[LDA] BaSrB2F10 [Imm2] (remark: doubtful: it includes the strain energy of another functional's geometry): ΔH_mix relative to BaBF5 (Amm2) and SrBF5 (Amm2) = 2.052 meV per atom